Calculated properties

compound; case; method; remark; median site-energy offset above the most stable site, excluding it [eV]
an extra Cl atom in amorphous TiN; mean over cells; r2SCAN on a learned potential's geometries; "a learned potential made the glass; too high, as those sites weren't relaxed in DFT"; 3.79